Computed values

zinc-blende InP (space group F-43m), interstitial F; DD-RSH-CAM; d_min(F–P), q = +1 1.67 Å; d_min(F–In), q = -1 2.39 Å